Within HSE06, trigonal In₅AlP₄As₂ (#156) (+1.6% (0001) biaxial strain) is found to have a calculated band gap of 1.2 eV.